DFT results

crystal & case & method & remark & segregation energy from its most stable site in bulk Ru (negative if bound) (mean per solute atom) [eV] \\
\hline
O at the asymmetric 86° grain boundary (8 -9 1 5)/(4 -3 -1 -15) in hcp Ru & lowest arrangement found, 3.86 solute atoms per nm² & r2SCAN meta-GGA & not checked against measurements; the solute changed the boundary's structure; a lower structure may exist & -2.80 \\